Compound; Symmetry; Case; Functional; Result; experimental value
Sn; P6/mmm; spin-restricted; r2SCAN+rVV10; E_form 0.08 eV atom⁻¹; Sn (gray, Fd-3m): formation enthalpy = -2.1 kJ/mol (298 K, relative to white Sn)
Cs4Ag2VPS8; C2; -; HSE06; E_form -0.98 eV atom⁻¹; -
Fe1 H1 Mn1 O3; Pnma; -; r2SCAN+U+rVV10; average volume per atom 9.6 Å³ per atom; -
Br4 Ga1 Li1 (10-1); P21/c; -; r2SCAN+rVV10; specific surface energy 0.19 J/m²; -
Ag2 Sn1 Te3; Immm; -; HSE06; "HSE06 bulk modulus 57 GPa; shear modulus (HSE06) 21 GPa; elastic modulus E at the HSE06 level 56 GPa"; -
NiPd4Hg3; P4/mmm; -; r2SCAN; average volume per atom 16.4 Å³ per atom; -
WMoS8; P1; -; r2SCAN+D4; "modulus of rigidity 15 GPa; Young's modulus (Y) 38 GPa"; -
Mo7 Si3; Cmmm; -; r2SCAN; "mass per unit volume 8.69 g cm⁻³; energy above the lowest-energy combination of other phases 122 meV atom⁻¹; cohesive energy (E_coh) 5.58 eV atom⁻¹; density of states at the Fermi level 0.53 per eV per atom"; -
C2 Cr2 P1 Ta1; P63/mmc; -; PBEsol; average volume per atom 10.5 Å³ per atom; -
chalcopyrite AgAlTe2 (102); -; -; r2SCAN; specific surface energy 0.37 J/m²; -
Ba2Y2S5; P21/m; -; HSE06; "theoretical direct band gap 2.18 eV; mass per unit volume 4.15 g cm⁻³"; -
F2 N1 Re1 Se1 Y1; Immm; -; r2SCAN+rVV10; E_form -2.10 eV atom⁻¹; -
Bi1 O4 V1; Ama2; -; r2SCANh; E_form -1.96 eV atom⁻¹; -
Al1 Co1 Mn1 O4; Imma; -; r2SCAN+U; net magnetization 0.00 Bohr magnetons per atom; -
B4 Be4 H21 Li1; P4/nmm; -; r2SCAN; "mass per unit volume 0.53 g cm⁻³; energy above the lowest-energy combination of other phases 3 meV atom⁻¹; cohesive energy (E_coh) 3.19 eV atom⁻¹"; -
N8 Sc3 Ti5; R-3m; -; isotropic Eliashberg theory in r2SCAN; r2SCAN superconducting transition temperature from isotropic Eliashberg theory 3.7 K; -